We ran r2SCAN on GaAlBi [P-1] and found that its abs(C_Q) for Al is 5.56 MHz, its highest pure quadrupole resonance frequency of aluminum is 1.50 MHz, its Bi-site V_zz is -24.0 ×10²¹ V/m², its quadrupole asymmetry parameter for bismuth is 0.93, its abs(C_Q) for Bi is 245 MHz and its highest pure quadrupole resonance frequency of bismuth is 37.8 MHz.
When NaTiVS4 [Cm] is calculated with r2SCAN, the abs(C_Q) for Ti is 10.2 MHz, the highest pure quadrupole resonance frequency of titanium is 2.19 MHz, the V-site V_zz is -6.69 ×10²¹ V/m², the quadrupole asymmetry parameter for vanadium is 0.50, the abs(C_Q) for V is 8.41 MHz and the highest pure quadrupole resonance frequency of vanadium is 1.76 MHz.